Simulation summary

compound	method	remark	minimum activation energy for surface diffusion by hopping [eV]	surface exchange barrier [eV]
a single Ru adatom on Cu(100) with Ru in a quarter of its top layer	DFT (PBEsol)	not checked against measurements; the added element's arrangement is assumed	1.119	0.402